Formula & Space group & System & Functional & Remark & Result \\
\hline
m-HfO2(-111) fluorinated to 18.3 F per nm² & - & reaction Hf(acac)3* + F* → Hf vacancy + HfF(acac)3(g) at a top Hf atom (originally bonded to 6 F; already out on the surface, 6.3 Å from its lattice site), with surface reconstruction, 1.31 nm² surface cell & rev-vdW-DF2//r²SCAN+rVV10 & not checked against measurements; crowded by its periodic images; the surface has many rebuilt forms, and lower ones may exist; the surface is metastable, as it has a lower form & E_des of the etch product 3.35 eV \\
α-phase Al2O3(0001) surface after hydroxylation, with an areal density of bridging OH of 15.3 nm⁻² & - & reaction Fe(CO)5 → Fe(CO)4* + CO (neutral ligand's displacement), 1.37 nm² supercell & transition-state theory on r²SCAN+rVV10 & not checked against measurements & log10(rate/s⁻¹) per free site from the gas at 1 Torr, 100 °C -15.6; log10(rate/s⁻¹) per free site from the gas at 1 Torr, 200 °C -12.0; log10(rate/s⁻¹) per free site from the gas at 1 Torr, 300 °C -9.5; log10(rate/s⁻¹) per free site from the gas at 1 Torr, 400 °C -7.8; log10 of the rate constant in s⁻¹ from the adsorbed state at 100 °C -10.7; log10 of the rate constant in s⁻¹ from the adsorbed state at 200 °C -5.6 \\
wurtzite BeO & P63mc & vacancy of O, net spin 1 μB at charge +1 and 0 μB at charge 0 & DFT-r2SCAN & such barriers missed their lab check, and real ones can be far lower & E_b,n (classical, CC diagram, q = +1 before capture) 1.89 eV; activation barrier for capture of an electron at charge +1, Marcus model 1.61 eV; classical thermal barrier for hole capture from the 1D configuration-coordinate model, starting charge state 0 0.33 eV; nonradiative hole capture barrier in the Marcus approximation, charge state 0 before capture 0.32 eV \\
cubic In2O3 & - & O-site N (N_{O}), charge +3, C1 symmetry, local vibrational mode: the only one, mainly a stretch of O-N & PBEsol at r²SCAN's lattice & its lab check passed, but had no case like this & ω_harm 1342 cm⁻¹ \\
interstitial Zn in amorphous SiOCN containing 11% H & - & defect charge 0, ensemble average over cells & DFT-r2SCAN & not checked against measurements; the glass is a bond-switching model; a lower path may be missing; an electronic state is unsure & overall barrier to travel 10 Å from the most stable position 2.71 eV \\
tetragonal SrTiO3 & - & Ti-site Ag (Ag_{Ti}), charge 0, spin 1/2, about C1 symmetry, nucleus: O with 1 Ag at 1.97 Å, 1 Ti at 2.02 Å and 3 Sr at 2.59 to 2.83 Å, 1.97 Å from the atom with the most spin & DFT-HSE06 & this charge is never the stable one; some of the distortion may be the host's own & ¹⁷O isotropic hyperfine coupling constant -13.8 MHz; ¹⁷O anisotropic HFCC A_aniso (A∥ = A_iso + 2A_aniso) -7.18 MHz; oxygen-17 quadrupole coupling constant (QCC) -9.68 MHz; η_Q 0.01; net spin within the atom's Voronoi cell 0.038 electrons; integrated s spin density inside the atomic PAW sphere 0.002 electrons \\
periodic (110) heterostructure of alternating BaTiO3 and BaZrO3 perovskite layers & - & cation planes per layer: 1 and 1 alternating, stress: 0, space group: P4mm, axes: pseudocubic, a ≤ b & DFT (LDA) & not checked against measurements & a-axis lattice constant 4.022 Å; length of lattice vector b 4.022 Å; lattice parameter c 4.127 Å; cell volume divided by the number of formula units 66.74 Å³; avg. ∠M–X–M (X = anion linking MX₆ octahedra) 175.3 degrees \\
amorphous InGaZnO_x (In/Ga/Zn molar ratio 1/4/1) & - & O atom (bonded to 2 In and 2 Ga; 3.86 Å from the defect) at interstitial H (charge -1; as H on metal; nearest metals In at 1.8 Å, Ga at 2.2 Å, Ga at 2.5 Å, Ga at 2.7 Å and In at 2.8 Å) & DFT-r2SCAN & not checked against measurements; a learned potential made the glass; usually not the lowest form at this charge; includes a lasting rearrangement of the glass; without the cell's charged background, about 0.2 eV higher per unit of positive charge; with the core hole its sign may differ & O 1s binding energy shift in the initial-state approximation, relative to the O mean in the pristine film -0.40 eV; initial-state contribution to the O 1s binding energy shift, referenced to the same atom with no defect present -0.47 eV \\
baddeleyite-type HfO2 & - & H–Y defect pair (H_{i}–Y_{Hf}), overall spin moment 1 μB when the defect charge is -1, 0 μB when it is -2, metastable arrangement when it is -1 & DFT-r2SCAN & one charge is never the lowest (negative U); the pair isn't bound at some charges; the host also self-traps holes; such barriers missed their lab check, and real ones can be far lower & nonradiative hole capture barrier in the Marcus approximation, charge state -2 before capture 0.02 eV \\
(100)-oriented Si0.5Ge0.5 (2×1 surface reconstruction, termination of 1 Cl/dimer atom) & - & one impact of a neutral 35 eV Ar atom, vertical incidence, aimed 0.1 Å from the highest Si, line passing 0.64 Å from an Cl at z = +1.9 Å and 0.10 Å from an Si at z = 0 (z up from the top), slab 0 K, at the projectile's peak force & r²SCAN molecular dynamics & one trajectory, not a mean & net force on the projectile 39.1 eV/Å; projectile–nearest Cl distance 1.56 Å; E_kin of the projectile 11.87 eV \\
single N-for-O substitution in amorphous-phase InGaZnO4 & - & avg. over sites & DFT-HSE06 & a learned potential made the glass; not checked against measurements, and a related check on crystals missed; a single hole may be bound too weakly & effective correlation energy U_eff 0.14 eV \\
C-type Y2O3 & - & Si–Ca defect pair (Si_{Y}–Ca_{Y}), charge -1, spin 1/2, on the Y site with 6 O at a mean 2.28 Å and the Y site with 6 O at a mean 2.28 Å, about C1 symmetry, nucleus: O with 1 Si at 1.66 Å and 3 Y at 2.52 to 2.68 Å, 2.66 Å from the atom with the most spin & r²SCAN on HSE06 geometries & this charge is never the stable one & oxygen-17 quadrupole coupling constant (QCC) -3.82 MHz; net spin within the atom's Voronoi cell 0.048 electrons \\
Si-I & - & Co–Zn defect pair (Co_{i}–Zn_{Si}), charge-state-specific ground-state geometry & DFT-HSE06 & the spin is unsure & relaxation volume for q = +1, E_F at the VBM 6.4 Å³; relaxation volume in charge state +1 with the Fermi level at the conduction band minimum 3.6 Å³; sensitivity of the defect formation energy to biaxial tensile strain in the (001) plane, charge state +1, electron chemical potential at the VBM -49 meV/%; strain derivative of the defect formation energy for uniaxial stress along [110] (tensile strain positive), charge state +1, E_F at the VBM, minimum over defect orientations -58 meV/%; max. dE_f/dε over orientations (uniaxial stress ∥ [110], tensile ε > 0, q = +1, E_F = E_VBM) 12 meV/% \\
SiO2/Si(111) (model 2) & - & O atom (bonded to 2 Si at 1.60 to 1.61 Å with an angle of 162°; 4.4 Å from the defect's centre; 1.8 Å into the amorphous SiO2 from the interface) at a Si dangling bond (backed by three Si, a centre of the Pb family) (charge +1; 1.5 Å into the Si from the interface) in a stack & PBEsol ΔSCF on HSE06 geometries & atoms' shifts narrowly missed their lab check; one small model of the interface; a final state kept from drawing electrons into an empty level & change in the same atom's O 1s binding energy on introducing the defect 0.31 eV; initial-state part of the defect-induced O 1s BE shift (same atom, with vs. without the defect) 0.32 eV; final-state contribution to the O 1s core-level shift relative to the same atom without the defect -0.01 eV \\
hcp Ru (11-23)[1-100] symmetric tilt grain boundary containing Sn & - & segregation site: most compressed Ru, boundary area per solute atom = 0.83 nm² & DFT-r2SCAN & this method missed its lab check & segregation energy relative to a substitutional site in bulk Ru (negative = favorable segregation) -0.06 eV \\
clean rutile TiO2(110) & - & ordered monolayer of the amine C6H7N (R-NH2 → RNH2*, R = phenyl), 2.61 molecules per square nanometre, with 1 in the computational cell & rev-vdW-DF2 & this kind of calculation missed its lab check; sensitive to the slab's thickness; such tilts were far too large & cant angle of the chains from the surface normal 57 degrees \\